Calculated properties

According to HLE17, the Ga2Rh2Sr(100) surface [P4/nmm] (4.3 Å film) has a calculated band gap of 0.00 eV.